Computed values

Calculations on the reaction O-H* + Ru(EtCp)2 → O-Ru(EtCp)* + EtCpH (Ru(EtCp)2 = bis(ethylcyclopentadienyl)ruthenium) at a full inhibitor layer of (dimethylamino)dimethyl(3,3,3-trifluoropropyl)silane (bound by SiMe2(C2H4CF3)(NMe2) + H* → SiC5H10F3* + C2H7N; 2.1 per nm²), less one molecule per cell, on a-SiO2 (4.1 OH/nm²) (10 Pa gas pressure, 1.45 nm² cell) with transition-state theory on rev-vdW-DF2//r2SCAN+rVV10 (remark: not checked against measurements; one patch of a glass that a learned potential made; the slab has a lower form; with estimated vibrations) yield an Arrhenius activation energy for desorption of the gaseous product at 250 °C of 1.25 eV and a base-10 logarithm of the product desorption rate constant in s⁻¹ at 250 °C of 8.5.
With transition-state theory on optB88-vdW//r2SCAN+rVV10, we obtain for the reaction MoH2(C5H5)* + H2 → MoH3* + CpH on amorphous Al2O3 with 7.2 OH per nm², carrying the product of O-H* + MoCp2H2 → O-MoH2(C5H5)* + CpH (10 Pa gas pressure, 1.11 nm² cell) (remark: not checked against measurements; one patch of a glass that a learned potential made; the slab has a lower form) an Arrhenius activation energy for desorption of the gaseous product at 250 °C of 2.51 eV and a base-10 logarithm of the product desorption rate constant in s⁻¹ at 250 °C of -5.5.
With transition-state theory on HSE06-D3(BJ)//r2SCAN+rVV10, we obtain for the reaction N-H* + Cu(hfac)2 → N-Cu(hfac)* + Hhfac (Cu(hfac)2 = bis(hexafluoroacetylacetonato)copper) on amorphous Si3N4, surface groups: 4.3 NH2/nm² + 4.3 NH/nm² (10 Pa gas pressure, 2.33 nm² cell) (remark: not checked against measurements; a lower, reacted state exists; its edge-sharing tetrahedra may be unusually reactive; one patch of a glass that a learned potential made; the slab has a lower form; with estimated vibrations) an Arrhenius activation energy for desorption of the gaseous product at 250 °C of 0.65 eV and a base-10 logarithm of the product desorption rate constant in s⁻¹ at 250 °C of 11.7.
Calculations on the reaction [C6H6N]* + Hf(OiPr)4 → OiPr* + [C6H6N]Hf(OiPr)3 (Hf(OiPr)4 = tetraisopropoxohafnium) at a full inhibitor layer of aniline (bound by aniline + OH* → C6H6N* + H2O; 4.2 per nm²), less one molecule per cell, on amorphous HfO2 with 6.7 OH per nm² (1.19 nm² cell, gas at 10 Pa) with transition-state theory on optB88-vdW//r2SCAN+rVV10 (remark: not checked against measurements; in the adsorbed product the ligand only bridges to the surface; one patch of a glass that a learned potential made; the separated products may be too high; with estimated vibrations) yield an Arrhenius activation energy for desorption of the gaseous product at 250 °C of 1.29 eV and a base-10 logarithm of the product desorption rate constant in s⁻¹ at 250 °C of 9.6.
With transition-state theory on optB88-vdW//r2SCAN+rVV10, we obtain for the reaction Ru(EtCp)2 → C14H17Ru* + H* (by C-H scission, and then H2O leaves to the gas; Ru(EtCp)2 = bis(ethylcyclopentadienyl)ruthenium) at a full inhibitor layer of pyridine (bound by pyridine → pyridine*; 1.9 per nm²), less one molecule per cell, on disordered RuO2 layer on Ru(0001), with 3.8 OH per nm² (a model of ruthenium's native oxide) (1.57 nm² cell, gas at 10 Pa) (remark: not checked against measurements; its electronic state is in doubt; one patch of a glass that a learned potential made; with estimated vibrations) an Arrhenius activation energy for desorption of the gaseous product at 250 °C of 0.76 eV and a base-10 logarithm of the product desorption rate constant in s⁻¹ at 250 °C of 6.0.
Calculations on the reaction [C6H6N]* + Hf(MeCp)2Me2 → Me* + [C6H6N]Hf(MeCp)2Me (Hf(MeCp)2Me2 = dimethylbis(methylcyclopentadienyl)hafnium) at a full inhibitor layer of aniline (bound by aniline → C6H6N* + ½ H2; 5.4 per nm²), less one molecule per cell, on clean (111) facet of Cu (10 Pa gas pressure, 1.48 nm² cell) with transition-state theory on optB88-vdW//r2SCAN+rVV10 (remark: not checked against measurements; a surface atom is drawn up, over an unknown barrier; with estimated vibrations) yield an Arrhenius activation energy for desorption of the gaseous product at 250 °C of 1.26 eV and a base-10 logarithm of the product desorption rate constant in s⁻¹ at 250 °C of 6.8.
With transition-state theory on rev-vdW-DF2//r2SCAN+rVV10, we obtain for the reaction C6H9* + H2 → BuCCH + H* at a full inhibitor layer of 1-hexyne (bound by BuCCH → C6H9* + ½ H2; 6.3 per nm²) on bare Ru(0001) (1.57 nm² cell, gas at 10 Pa) (remark: r2SCAN+rVV10 missed its lab check on layers' densities and losses) an Arrhenius activation energy for desorption of the gaseous product at 250 °C of 1.50 eV and a base-10 logarithm of the product desorption rate constant in s⁻¹ at 250 °C of 6.5.
Calculations on the reaction O-H* + Hf(NEtMe)4 → O-Hf(NEtMe)3* + HNEtMe (Hf(NEtMe)4 = tetrakis(ethylmethylamido)hafnium) on a-InGaZnO4 (6.9 OH/nm²) (10 Pa gas pressure, 2.33 nm² cell) with transition-state theory on HSE06-D3(BJ)//r2SCAN+rVV10 (remark: not checked against measurements; one patch of a glass that a learned potential made; other bonds change too; the slab has a lower form) yield an Arrhenius activation energy for desorption of the gaseous product at 250 °C of 0.84 eV and a base-10 logarithm of the product desorption rate constant in s⁻¹ at 250 °C of 10.1.
Calculations on the reaction C3H9OSi* + H* → C3H10OSi at a full inhibitor layer of (dimethylamino)trimethylsilane (bound by SiMe3(NMe2) + H* → SiC3H9* + C2H7N; 2.8 per nm²) on wurtzite CoO(0001) with 5.7 bridging OH per nm² (a model of cobalt's native oxide) (1.40 nm² cell) with transition-state theory on optB88-vdW//r2SCAN+rVV10 (remark: r2SCAN+rVV10 missed its lab check on layers' densities and losses; this method nearly closes the oxide's gap) yield an Arrhenius activation energy for desorption of the gaseous product at 250 °C of 1.06 eV and a base-10 logarithm of the product desorption rate constant in s⁻¹ at 250 °C of 7.5.
Calculations on the reaction C2H2N3* + H2 → triazole + H* at a full inhibitor layer of 1,2,4-triazole (bound by triazole → C2H2N3* + ½ H2; 5.6 per nm²) on bare TiN(100) (1.78 nm² cell, gas at 10 Pa) with transition-state theory on optB88-vdW//r2SCAN+rVV10 (remark: r2SCAN+rVV10 missed its lab check on layers' densities and losses) yield an Arrhenius activation energy for desorption of the gaseous product at 250 °C of 1.12 eV and a base-10 logarithm of the product desorption rate constant in s⁻¹ at 250 °C of 7.6.
Calculations on the reaction Ge-H* + Si3H8 → Ge-SiH(SiH3)2* + H2 on H-terminated Si0.5Ge0.5(100)-(2×1) (one H per dimer atom) (10 Pa gas pressure, 1.22 nm² cell) with transition-state theory on ωB97M-V//r2SCAN+rVV10 (remark: not checked against measurements; one random arrangement of the alloy) yield an Arrhenius activation energy for desorption of the gaseous product at 250 °C of 0.01 eV and a base-10 logarithm of the product desorption rate constant in s⁻¹ at 250 °C of 12.1.
Calculations on the reaction Ru(tmm)(CO)3 → Ru(tmm)(CO)2* + CO (Ru(tmm)(CO)3 = tricarbonyl(trimethylenemethane)ruthenium) on fully H-covered 4H-SiC(0001) with one adatom on each top Si site (10 Pa gas pressure, 0.98 nm² cell) with transition-state theory on ωB97M-V//r2SCAN+rVV10 (remark: not checked against measurements; on the hexagonally stacked one of this polytype's two terraces) yield an Arrhenius activation energy for desorption of the gaseous product at 250 °C of 0.06 eV and a base-10 logarithm of the product desorption rate constant in s⁻¹ at 250 °C of 12.7.
With transition-state theory on ωB97M-V//r2SCAN+rVV10, we obtain for the reaction Ge-H* + HfCl4 → Ge-Cl* + HfHCl3 on germanium (100) surface, 2×1 dimer reconstruction, with one hydrogen atom on each dimer atom (10 Pa gas pressure, 1.28 nm² cell) (remark: not checked against measurements) an Arrhenius activation energy for desorption of the gaseous product at 250 °C of 0.73 eV and a base-10 logarithm of the product desorption rate constant in s⁻¹ at 250 °C of 10.4.
With transition-state theory on optB88-vdW//r2SCAN+rVV10, we obtain for the reaction Mo(CO)3(cht·H)* + H2 → Mo(CO)2(cht·H)(H2)* + CO on amorphous TiO2 with 4.1 OH per nm², carrying the product of O-H* + Mo(cht)(CO)3 → O-Mo(CO)3(cht·H)* (1.46 nm² cell, gas at 10 Pa) (remark: not checked against measurements; one patch of a glass that a learned potential made) an Arrhenius activation energy for desorption of the gaseous product at 250 °C of 0.28 eV and a base-10 logarithm of the product desorption rate constant in s⁻¹ at 250 °C of 12.7.
Calculations on the reaction [C4H9S]* + HfCl4 → Cl* + [C4H9S]HfCl3 at a full inhibitor layer of butanethiol (bound by BuSH + NH2* → C4H9S* + NH3; 3.4 per nm²), less one molecule per cell, on Si(100)-(2×1) with one Si–NH2 and one Si–H per dimer and all Si–NH2 sites along the same edge of the row (10 Pa gas pressure, 1.18 nm² cell) with transition-state theory on ωB97M-V//r2SCAN+rVV10 (remark: not checked against measurements; the separated products may be too high; with estimated vibrations) yield an Arrhenius activation energy for desorption of the gaseous product at 250 °C of 1.58 eV and a base-10 logarithm of the product desorption rate constant in s⁻¹ at 250 °C of 5.4.
Calculations on the reaction Ru(tmm)(CO)3 → Ru(tmm)(CO)2* + CO (Ru(tmm)(CO)3 = tricarbonyl(trimethylenemethane)ruthenium) at a full inhibitor layer of aniline (bound by aniline + OH* → C6H6N* + H2O; 2.7 per nm²) on Mo native oxide, modeled as a-MoO3 with 4.1 OH/nm² (10 Pa gas pressure, 1.46 nm² cell) with transition-state theory on optB88-vdW//r2SCAN+rVV10 (remark: not checked against measurements; a structure isn't fully relaxed; one patch of a glass that a learned potential made; with estimated vibrations) yield an Arrhenius activation energy for desorption of the gaseous product at 250 °C of 0.21 eV and a base-10 logarithm of the product desorption rate constant in s⁻¹ at 250 °C of 12.2.
With transition-state theory on optB88-vdW//r2SCAN+rVV10, we obtain for the reaction CHO2* + H2 → HCOOH + H* at a full inhibitor layer of HCOOH (bound by HCOOH → CHO2* + ½ H2; 7.2 per nm²) on clean (110) facet of Mo (10 Pa gas pressure, 1.54 nm² cell) (remark: r2SCAN+rVV10 missed its lab check on layers' densities and losses) an Arrhenius activation energy for desorption of the gaseous product at 250 °C of 1.07 eV and a base-10 logarithm of the product desorption rate constant in s⁻¹ at 250 °C of 6.7.
With transition-state theory on optB88-vdW//r2SCAN+rVV10, we obtain for the reaction C6H5* + H2 → C6H6 + H* at a full inhibitor layer of C6H6 (bound by C6H6 → C6H5* + ½ H2; 2.7 per nm²) on bare W(110) (1.48 nm² cell, gas at 10 Pa) (remark: r2SCAN+rVV10 missed its lab check on layers' densities and losses) an Arrhenius activation energy for desorption of the gaseous product at 250 °C of 1.97 eV and a base-10 logarithm of the product desorption rate constant in s⁻¹ at 250 °C of -1.5.
With transition-state theory on ωB97M-V//r2SCAN+rVV10, we obtain for the reaction C4H10O3P* + H2O → BuPO3H2 + OH* at a full inhibitor layer of butylphosphonic acid (bound by BuPO3H2 + OH* → PC4H10O3* + H2O; 1.4 per nm²) on amorphous WO3 surface bearing 4.1 OH groups per square nanometer, a model of the native oxide on W metal (10 Pa gas pressure, 1.46 nm² cell) (remark: r2SCAN+rVV10 missed its lab check on layers' densities and losses; one patch of a glass that a learned potential made; with estimated vibrations) an Arrhenius activation energy for desorption of the gaseous product at 250 °C of 1.17 eV and a base-10 logarithm of the product desorption rate constant in s⁻¹ at 250 °C of 8.1.
With transition-state theory on optB88-vdW//r2SCAN+rVV10, we obtain for the reaction C2H3O2* + H2 → AcOH + H* at a full inhibitor layer of acetic acid (bound by AcOH → C2H3O2* + H*; 3.2 per nm²) on bare C54-phase TiSi2(001) (10 Pa gas pressure, 1.57 nm² cell) (remark: r2SCAN+rVV10 missed its lab check on layers' densities and losses; other bonds change too; the slab has a lower form) an Arrhenius activation energy for desorption of the gaseous product at 250 °C of 0.84 eV and a base-10 logarithm of the product desorption rate constant in s⁻¹ at 250 °C of 9.7.
With transition-state theory on rev-vdW-DF2//r2SCAN+rVV10, we obtain for the reaction C2H3O2* → CH3* + CO2 at a full inhibitor layer of acetic acid (bound by AcOH → C2H3O2* + ½ H2; 5.2 per nm²) on bare cubic TaN(100), distorted (1.54 nm² cell) (remark: r2SCAN+rVV10 missed its lab check on layers' densities and losses; a structure isn't fully relaxed; the ideal slab's distortion is peculiar to this cell; with estimated vibrations) an Arrhenius activation energy for desorption of the gaseous product at 250 °C of 0.55 eV and a base-10 logarithm of the product desorption rate constant in s⁻¹ at 250 °C of 10.6.